When CoZrI$_5$F [P1] is calculated with r2SCAN+U, the average volume per atom is 37.8 Å³ per atom.
We ran HSE06+D3 on Li$_4$NbS$_2$Cl$_3$ [P-6m2] and found that its average volume per atom is 14.8 Å³ per atom.
We ran r2SCANh on Li$_3$TlO$_2$ [C2] and found that its average volume per atom is 11.9 Å³ per atom.
We ran r2SCAN on Th$_2$PtSi$_3$ [C222$_1$] and found that its average volume per atom is 20.9 Å³ per atom.
When PaSbTe [I4/mmm] (NSP calculation) is calculated with r2SCAN+rVV10, the average volume per atom is 27.6 Å³ per atom.
We ran r2SCAN on Ag$_2$NiCl$_6$ [C2/m] and found that its average volume per atom is 21.6 Å³ per atom.
When Cs5GdS4 [I222] is calculated with PBE, the average volume per atom is 45.9 Å³ per atom.
We ran PBE on La$_2$IrIn [Fm-3m] and found that its average volume per atom is 26.9 Å³ per atom.